When La4O (space group Pm-3m) ((110) plane strained biaxially by -2.4%) is calculated with TM, the density of states within about 0.2 eV of the Fermi level is 1.061 states/eV per atom, the energy relative to the unstrained cell is 11.97 meV/atom and the mean in-plane stress, positive in tension is -2.749 GPa.
When Ti4CN3 (space group P-3m1) is calculated with LDA (remark: doubtful: it includes the strain energy of another functional's geometry), the energy of formation is -1.68 eV per atom.
We ran mTASK on HfSc2SrO6 (space group P-3m1) and found that its computed band gap is 4.95 eV.
We ran HSE06 on NbW4Ta2 (space group R-3m) and found that its lowest optical phonon at the zone centre (negative if imaginary) is 132.5 cm⁻¹.
We ran SevenNet-l3i5+D3(BJ) (machine-learned potential) on Ca2HFCl2 (space group P-4m2) and found that its elastic constant C44 is 30.90 GPa, its Poisson's ratio (Hill average) is 0.277, its longitudinal speed of sound in a polycrystal is 5.566 km/s, its transverse speed of sound in a polycrystal is 3.093 km/s and its elastic Debye temperature is 400.9 K.
When Ga2AgKS4 (space group I-42m) is calculated with r²SCAN, the volume is 23.8 Å³ per atom.
We ran PET-MAD-S 1.6 (machine-learned potential) on Zr2HfScN (space group P4/mmm) and found that its volume is 18.8 Å³ per atom.
When Ac4N2Te3 (space group C2/m) is calculated with r²SCAN, the lowest optical phonon at the zone centre (negative if imaginary) is 48.05 cm⁻¹, the mean electronic relative permittivity is 7.082 and the long-wavelength refractive index (mean over directions) is 2.661.
When Cd2Si2AsP3 (space group C2) is calculated with GW (G₀W₀@HSE06), the computed band gap is 1.99 eV.
When Li6PO5I (space group F-43m) (on the lattice of Li6PO5Br) is calculated with DSH, the computed band gap is 8.71 eV.
When TaMoTiSe6 (space group P3m1) is calculated with HSE06 (remark: doubtful: it includes the strain energy of another functional's geometry), the energy of formation is -0.85 eV per atom.
We ran r²SCAN on K2SnSe3 (space group P-1) (-1.5% biaxial strain in the (001) plane) and found that its lattice constant a is 6.834 Å, its lattice constant b is 7.537 Å, its lattice constant c is 8.769 Å, its density is 3.605 g/cm³, its mean distance to the nearest neighbour is 2.789 Å and its shortest distance from Se to its first shell of neighbours is 2.474 Å. In the lab, unstrained K2SnSe3 (triclinic, P-1) shows a density of 3.53 g/cm³ (single crystal, calculated from X-ray cell).